Simulation summary

At the RPBE level, S at the coincidence boundary between Mo (001) and TiN (001) (interfacial solute density of one atom per 0.79 nm², 8:9 surface cells in coincidence at 45°, TiN side strained by -0.7% and -0.7%) (remark: the same calculation in r2SCAN missed its lab check; an idealized interface, with no sites tried inside the TiN) shows a Rice-Wang change in cleavage work per impurity atom (negative when embrittling), impurity left on the Mo side of the cleaved interface of -2.77 eV.
At the ωB97X-D3(BJ) level, gaseous AlMe(tBu)⁺ (singlet, cation of: (tert-butyl)(methyl)aluminium) shows a Hirshfeld atomic charge of Al of 0.89 e, a Hirshfeld (stockholder) charge of the coordinated methyl group of 0.00 e and a total Hirshfeld charge of the C(CH₃)₃ moiety of 0.12 e.
According to PBEsol ΔSCF on r²SCAN+rVV10 geometries, a surface Mo atom (bonded to H and 10 Mo; level with the adsorbate-free surface's top heavy atom; one of 3 alike) beside reacted HCl (split into Cl (on Mo) and H (on Mo)) on bare Mo(110) (coverage 0.89 per nm²) (remark: other products may be lower) has a BE(Mo 3d5/2) relative to the Fermi edge with single-line experimental calibration of 227.72 eV and a Mo 3d5/2 chemical shift referenced to the substrate's own Mo 3d5/2 line of -0.17 eV.
At the LAK on r²SCAN geometries level, an In atom (bonded to 5 O at 2.05 to 2.27 Å) in low-density amorphous InGaZnO$_{4}$ (5.53 g/cm³) (no defects, quench #4) (remark: such values missed their lab check, which had only other elements; a learned potential made the glass; the sign means little, as η is near 1) shows a ¹¹⁵In quadrupolar coupling constant C_Q of 233 MHz.
At the r²SCAN+rVV10 level, GaN(10-10), with one NH2 on each top Ga and one H on each top N (remark: a thin slab's edges, which may be those of its other face) shows a VBM vs. vacuum of -5.07 eV and an energy of the bottom of the conduction band, with the vacuum level as zero of -2.48 eV.
According to PBE0-D3(BJ)//ωB97X-D3(BJ), the FeBr⁻ + Br dissociation channel of electron attachment to an isolated FeBr$_{2}$ molecule (remark: not checked against measurements) has an E$_{th}$ (thermochemical, 0 K) of 2.47 eV.
According to PBEsol ΔSCF on HSE06 geometries, the mean line of the regular Ga atoms inside the In0.5Ga0.5P in a stack of coherently strained In$_{0.5}$Ga$_{0.5}$P on GaAs(001) (remark: one small model of the interface; the alloy is an ordered stand-in; includes this model's interface dipole) has a core-level shift (CLS) of Ga 2p from its mean binding energy at interior sites of the GaAs of 0.14 eV.
At the GGA-PBEsol level, a tin interstitial ($\mathrm{Sn_{i}}$) in β-Si$_{3}$N$_{4}$ (No. 176) (in the most stable geometry along its diffusion pathway) (remark: not checked against measurements) shows a defect relaxation volume for q = 0 of 7.3 Å³.
At the r²SCAN-D4//ωB97X-D3(BJ) level, gaseous GaH(AsH3) (name: (arsine)hydridogallium) (remark: not checked against measurements) shows a first vertical ionization energy of 7.70 eV, an adiabatic ionization energy (AIE) of 7.27 eV, an electron affinity at the fixed neutral geometry of 0.30 eV, an EA_ad of 0.48 eV and an E(neutral) − E(anion) at the anion's equilibrium geometry of 0.52 eV.
At the ωB97X-D3(BJ) level, HfF$_{4}$ + HCOOH → Hf(HCOO)F$_{3}$ + HF (gas-phase protonolysis) shows a r(Hf–F) of the reacting bond in the first reactant of 1.90 angstrom, a Mayer's bond order for the reacting hafnium-fluorine bond in the first-listed reactant of 0.98, a q$_{Hirshfeld}$(Hf) in the first reactant of 1.07 e, a length of the hydrogen–oxygen bond that reacts in the second reactant of 0.97 angstrom and a H-O Mayer BO (reacting bond, reactant 2) of 0.95.
According to RPBE//rev-vdW-DF2, the reaction Ru(acac)2(CO)2* → Ru(CH3C(O)CC(CH3)O)(acac)(CO)2* + H* on Al-terminated RuAl(100) (acac: acetylacetonate) has a reaction barrier measured from the adsorbed reactant of 0.99 eV and a transition-state level on the energy profile, with the gas-phase reactant as zero of -0.55 eV.
According to r²SCAN+rVV10, a free-standing (0001) film of 7 cation layers cut from α (corundum, R-3c) Al2O3 (indexed on a 4.8 × 4.8 × 13.0 Å cell, 2×2 cell, bare) (remark: not checked against measurements; the k-mesh can miss a band edge) has an ionisation energy (mean of both faces) of 6.64 eV, a mean electron affinity of the two faces of 1.25 eV and a calculated band gap E$_{g}$ (counting any surface states) of 5.40 eV.